Calculated properties

r²SCAN+rVV10 run on Ru (0001), bare, reaction Ru(tmm)(CO)3 → Ru(tmm)(CO)2* + CO* (Ru(tmm)(CO)3 = tricarbonyl(trimethylenemethane)ruthenium) at a full inhibitor layer of ethanol (bound by EtOH → C2H5O* + ½ H2; 5.7 per nm²), less one molecule per cell,, surface cell area 1.57 nm² (remark: the inhibitors move aside, over an unknown barrier) finished: reacting Ru-C distance at the transition state (shorter of two) = 2.01 Å, longer active Ru-C distance in the transition state = 2.61 Å, transition-state Ru–Ru distance between the reacting atoms = 2.73 Å